First-principles data

- Rb4TlI5 in #71: r2SCAN shifted to the HSE06 gap + SOC energy at which direct absorption first reaches 1 per micrometre 3.60 eV, computed absorption threshold measured from the band-gap energy 0.04 eV, energy at which direct absorption first reaches 10 per micrometre 3.68 eV, direct absorption coefficient at 589 nm 0.00 per μm, ideal solar cell efficiency for a 0.5 μm thick absorber with direct absorption only 0.9 %
- La2Ni2O5 in #15: r2SCAN+U shifted to the HSE06 gap energy at which direct absorption first reaches 1 per micrometre 3.30 eV, computed absorption threshold measured from the band-gap energy 0.09 eV, energy at which direct absorption first reaches 10 per micrometre 3.40 eV, direct absorption coefficient at 589 nm 0.00 per μm, ideal solar cell efficiency for a 0.5 μm thick absorber with direct absorption only 2.2 %
- CsFe(SeO4)2 in P-3m1: r2SCAN+U shifted to the HSE06 gap energy at which direct absorption first reaches 1 per micrometre 3.89 eV, computed absorption threshold measured from the band-gap energy 0.26 eV, energy at which direct absorption first reaches 10 per micrometre 4.15 eV, direct absorption coefficient at 589 nm 0.00 per μm, ideal solar cell efficiency for a 0.5 μm thick absorber with direct absorption only 0.2 %
- Na2LiCrBr6 in R3: r2SCAN+U+rVV10 shifted to the HSE06 gap energy at which direct absorption first reaches 1 per micrometre 3.39 eV, computed absorption threshold measured from the band-gap energy 0.13 eV, energy at which direct absorption first reaches 10 per micrometre 3.44 eV, direct absorption coefficient at 589 nm 0.00 per μm, ideal solar cell efficiency for a 0.5 μm thick absorber with direct absorption only 1.7 %
- C13H11N7O3 in #13: r2SCAN+rVV10 shifted to the HSE06 gap energy at which direct absorption first reaches 1 per micrometre 3.23 eV, computed absorption threshold measured from the band-gap energy 0.03 eV, energy at which direct absorption first reaches 10 per micrometre 3.91 eV, direct absorption coefficient at 589 nm 0.00 per μm, ideal solar cell efficiency for a 0.5 μm thick absorber with direct absorption only 1.8 %
- C12H16CdN2O10 in P-1: r2SCAN+rVV10 shifted to the HSE06 gap energy at which direct absorption first reaches 1 per micrometre 4.13 eV, computed absorption threshold measured from the band-gap energy 0.14 eV, energy at which direct absorption first reaches 10 per micrometre 4.44 eV, direct absorption coefficient at 589 nm 0.00 per μm, ideal solar cell efficiency for a 0.5 μm thick absorber with direct absorption only 0.0 %
- Rb3Tl3CrBr8 in #12: r2SCAN+U+rVV10 shifted to the HSE06 gap energy at which direct absorption first reaches 1 per micrometre 2.99 eV, computed absorption threshold measured from the band-gap energy 0.10 eV, energy at which direct absorption first reaches 10 per micrometre 5.93 eV, direct absorption coefficient at 589 nm 0.00 per μm, ideal solar cell efficiency for a 0.5 μm thick absorber with direct absorption only 1.1 %
- Ba3Lu4O9 in #155: r2SCAN shifted to the HSE06 gap energy at which direct absorption first reaches 1 per micrometre 4.79 eV, computed absorption threshold measured from the band-gap energy 0.09 eV, energy at which direct absorption first reaches 10 per micrometre 5.07 eV, direct absorption coefficient at 589 nm 0.00 per μm, ideal solar cell efficiency for a 0.5 μm thick absorber with direct absorption only 0.0 %
- ordered Cs0.5Li0.5YS2 in #63: r2SCAN+rVV10 shifted to the HSE06 gap energy at which direct absorption first reaches 1 per micrometre 3.31 eV, computed absorption threshold measured from the band-gap energy 0.43 eV, energy at which direct absorption first reaches 10 per micrometre 3.90 eV, direct absorption coefficient at 589 nm 0.00 per μm, ideal solar cell efficiency for a 0.5 μm thick absorber with direct absorption only 2.1 %
- RbPbPdF6 in Imma: r2SCAN shifted to the HSE06 gap energy at which direct absorption first reaches 1 per micrometre 3.21 eV, computed absorption threshold measured from the band-gap energy 0.18 eV, energy at which direct absorption first reaches 10 per micrometre 3.24 eV, direct absorption coefficient at 589 nm 0.00 per μm, ideal solar cell efficiency for a 0.5 μm thick absorber with direct absorption only 2.6 %
- C9H16N2O4S in #4: r2SCAN+rVV10 shifted to the HSE06 gap energy at which direct absorption first reaches 1 per micrometre 6.46 eV, computed absorption threshold measured from the band-gap energy 0.20 eV, energy at which direct absorption first reaches 10 per micrometre 7.14 eV, direct absorption coefficient at 589 nm 0.00 per μm, ideal solar cell efficiency for a 0.5 μm thick absorber with direct absorption only 0.0 %
- lithium yttrium iodide (Li3YI6) in #5: r2SCAN shifted to the HSE06 gap + SOC energy at which direct absorption first reaches 1 per micrometre 4.00 eV, computed absorption threshold measured from the band-gap energy 0.28 eV, energy at which direct absorption first reaches 10 per micrometre 4.22 eV, direct absorption coefficient at 589 nm 0.00 per μm, ideal solar cell efficiency for a 0.5 μm thick absorber with direct absorption only 0.0 %
- NaMgCl3 in R-3: r2SCAN shifted to the HSE06 gap energy at which direct absorption first reaches 1 per micrometre 6.79 eV, computed absorption threshold measured from the band-gap energy 0.01 eV, energy at which direct absorption first reaches 10 per micrometre 7.48 eV, direct absorption coefficient at 589 nm 0.00 per μm, ideal solar cell efficiency for a 0.5 μm thick absorber with direct absorption only 0.0 %
- PrGaTeO6 in #163: r2SCAN shifted to the HSE06 gap (remark: 4f levels left out) energy at which direct absorption first reaches 1 per micrometre 5.65 eV, computed absorption threshold measured from the band-gap energy 0.41 eV, energy at which direct absorption first reaches 10 per micrometre 6.01 eV, direct absorption coefficient at 589 nm 0.00 per μm, ideal solar cell efficiency for a 0.5 μm thick absorber with direct absorption only 0.0 %
- KPa(AsO4)2 in #164: r2SCAN shifted to the HSE06 gap energy at which direct absorption first reaches 1 per micrometre 4.99 eV, computed absorption threshold measured from the band-gap energy 0.50 eV, energy at which direct absorption first reaches 10 per micrometre 5.48 eV, direct absorption coefficient at 589 nm 0.00 per μm, ideal solar cell efficiency for a 0.5 μm thick absorber with direct absorption only 0.0 %
- CdNbO3F in #11: r2SCAN shifted to the HSE06 gap energy at which direct absorption first reaches 1 per micrometre 5.51 eV, computed absorption threshold measured from the band-gap energy 0.18 eV, energy at which direct absorption first reaches 10 per micrometre 5.81 eV, direct absorption coefficient at 589 nm 0.00 per μm, ideal solar cell efficiency for a 0.5 μm thick absorber with direct absorption only 0.0 %
- C17H18Br2N2O in #15: r2SCAN+rVV10 shifted to the HSE06 gap energy at which direct absorption first reaches 1 per micrometre 2.97 eV, computed absorption threshold measured from the band-gap energy 0.06 eV, energy at which direct absorption first reaches 10 per micrometre 3.08 eV, direct absorption coefficient at 589 nm 0.00 per μm, ideal solar cell efficiency for a 0.5 μm thick absorber with direct absorption only 4.6 %
- LiTlCl4 in #12: r2SCAN+rVV10 shifted to the HSE06 gap energy at which direct absorption first reaches 1 per micrometre 3.39 eV, computed absorption threshold measured from the band-gap energy 0.14 eV, energy at which direct absorption first reaches 10 per micrometre 3.98 eV, direct absorption coefficient at 589 nm 0.00 per μm, ideal solar cell efficiency for a 0.5 μm thick absorber with direct absorption only 1.7 %
- RbGa(HPO3)2 in #186: r2SCAN shifted to the HSE06 gap energy at which direct absorption first reaches 1 per micrometre 7.60 eV, computed absorption threshold measured from the band-gap energy 1.11 eV, energy at which direct absorption first reaches 10 per micrometre 8.04 eV, direct absorption coefficient at 589 nm 0.00 per μm, ideal solar cell efficiency for a 0.5 μm thick absorber with direct absorption only 0.0 %
- Y(SH)2Cl in #11: r2SCAN+rVV10 shifted to the HSE06 gap energy at which direct absorption first reaches 1 per micrometre 3.83 eV, computed absorption threshold measured from the band-gap energy 0.57 eV, energy at which direct absorption first reaches 10 per micrometre 5.06 eV, direct absorption coefficient at 589 nm 0.00 per μm, ideal solar cell efficiency for a 0.5 μm thick absorber with direct absorption only 0.4 %
- Mg3TiO2(BO3)2 in #26: r2SCAN shifted to the HSE06 gap energy at which direct absorption first reaches 1 per micrometre 4.22 eV, computed absorption threshold measured from the band-gap energy 0.07 eV, energy at which direct absorption first reaches 10 per micrometre 4.58 eV, direct absorption coefficient at 589 nm 0.00 per μm, ideal solar cell efficiency for a 0.5 μm thick absorber with direct absorption only 0.0 %
- Cs3VO2S2 in Imm2: r2SCAN+rVV10 shifted to the HSE06 gap energy at which direct absorption first reaches 1 per micrometre 3.52 eV, computed absorption threshold measured from the band-gap energy 0.07 eV, energy at which direct absorption first reaches 10 per micrometre 3.62 eV, direct absorption coefficient at 589 nm 0.00 per μm, ideal solar cell efficiency for a 0.5 μm thick absorber with direct absorption only 1.1 %
- Cs3H2Br in #164: r2SCAN+rVV10 shifted to the HSE06 gap energy at which direct absorption first reaches 1 per micrometre 3.81 eV, computed absorption threshold measured from the band-gap energy 0.11 eV, energy at which direct absorption first reaches 10 per micrometre 4.23 eV, direct absorption coefficient at 589 nm 0.00 per μm, ideal solar cell efficiency for a 0.5 μm thick absorber with direct absorption only 0.3 %
- RbPmF4 in Pnma: r2SCAN shifted to the HSE06 gap (remark: 4f levels left out) energy at which direct absorption first reaches 1 per micrometre 9.32 eV, computed absorption threshold measured from the band-gap energy 0.16 eV, energy at which direct absorption first reaches 10 per micrometre 10.02 eV, direct absorption coefficient at 589 nm 0.00 per μm, ideal solar cell efficiency for a 0.5 μm thick absorber with direct absorption only 0.0 %